First-principles data

Na$_{2}$MnF$_{6}$ in P-31m, without spin polarization by DFT (r2SCAN) → lattice constant a 5.299 Å, lattice constant c 4.496 Å, density 3.264 g/cm³, mean distance to the nearest neighbour 1.912 Å
NaAu$_{2}$PO$_{4}$ in I-42m by SevenNet-0 (machine-learned potential) (remark: without LO-TO splitting) → highest zone-center phonon 858 cm-1
Zr$_{2}$Ru$_{3}$PtSi$_{2}$Ge in Amm2 by hybrid DFT (HSE06) (remark: doubtful: the average over energy may be far from the value at the Fermi level itself, and can even change the other way) → density of states within about 0.2 eV of the Fermi level 0.400 states/eV per atom
Ti2IrCo in R-3m by DFT-PBEsol → elastic constant C33 331.1 GPa, elastic constant C44 46.91 GPa, largest spin moment on one atom 1.156 μB, Poisson's ratio (Hill average) 0.382, longitudinal speed of sound in a polycrystal 5.233 km/s, transverse speed of sound in a polycrystal 2.288 km/s
TlTaO$_{4}$ in P2/c by vdW-DF3-opt2 → volume 13.0 Å³/atom
HgAsP in C2 by DFT (r2SCAN) (remark: doubtful: it relaxed to a cell whose proportions differ from the given one's by over 8%) → volume 23.9 Å³/atom
Pb$_{5}$ZnSeTe$_{5}$ in P3m1 by LAK → calculated band gap 0.89 eV
ZnSiO$_{3}$ in R-3c by DFT-PBEsol (remark: without LO-TO splitting) → highest zone-center phonon 817 cm-1
LiHg$_{2}$TlO$_{4}$ in I-42m by SevenNet-0+D3(BJ) (machine-learned potential) → volume 15.8 Å³/atom
LaLu$_{2}$O$_{4}$ in Cmcm by DFT-PBEsol → density of states within about 0.4 eV of the Fermi level 0.237 states/eV per atom, shear modulus (Hill average) 80.05 GPa, Young's modulus (Hill average) 205.4 GPa, Poisson's ratio (Hill average) 0.283, longitudinal speed of sound in a polycrystal 5.277 km/s, transverse speed of sound in a polycrystal 2.903 km/s
ZrSnS$_{2}$Se$_{2}$ in P-3m1 by rev-vdW-DF2 → calculated smallest direct gap 1.049 eV
V$_{8}$Ru$_{3}$Pd in P4/mmm by DFT-PBEsol → bulk modulus 238 GPa
GaAs$_{5}$ in Cc, at p = 2 GPa by optB88-vdW (remark: doubtful: the gap is so narrow that the bands may be crossed or inverted) → calculated smallest direct gap 0.484 eV
Y$_{2}$Ni$_{4}$AlSi$_{3}$ in P-4m2, -0.8% (001) biaxial strain by DFT-PBEsol → volume 14.6 Å³/atom
PtNi$_{4}$ in Immm by EAM (force field) (remark: without LO-TO splitting) → highest zone-center phonon 296 cm-1
Cd$_{2}$Mg$_{4}$S$_{5}$Se in P3m1 by PBE0 → calculated smallest direct gap 2.976 eV
MgIn$_{2}$Se$_{2}$Te$_{2}$ in C2 by PET-MAD-S 1.6 (machine-learned potential) → bulk modulus 27 GPa
Mg$_{2}$RuH$_{6}$ in Fm-3m, uniaxially strained by +2% along [111] by DFT (LDA) → electron effective mass 0.70 m_e
TiNi$_{7}$ in P-6m2 by DFT-PBEsol → volume 10.8 Å³/atom
PbBrCl in Cmmm by GLLB-SC → calculated smallest direct gap 4.712 eV
Ti$_{2}$RhAl$_{2}$ in R3m by SevenNet-0 (machine-learned potential) → elastic constant C11 144.6 GPa, elastic constant C12 95.88 GPa, elastic constant C13 105.3 GPa, elastic constant C33 261.6 GPa, elastic constant C44 18.15 GPa
Y2MoCo2 in Immm by DFT (r2SCAN) → formation energy -0.01 eV/atom
CaCu$_{4}$Sb$_{2}$ in P4$_{2}$/mnm by PET-MAD-S 1.6 (machine-learned potential) → formation energy -0.28 eV/atom
Ge$_{3}$C$_{2}$ in I-4m2 by DFT-PBEsol → volume 14.2 Å³/atom